First-principles data

When a single F-for-O substitution in an amorphous oxide with cation composition In:Ga:Zn = 2:1:2 (fourfold-coordinated O site, originally 1.94 Å from Ga, 1.98 and 1.99 Å from two Zn, 2.22 Å from In) is calculated with HSE06 (relaxed in HSE06) (remark: a learned potential made the glass; not checked against measurements; one site in one model), the Fermi level, counted upwards from the conduction band minimum, at which the ion takes two electrons and parts into a neutral O vacancy and a distant ion (charge +1) is 0.93 eV.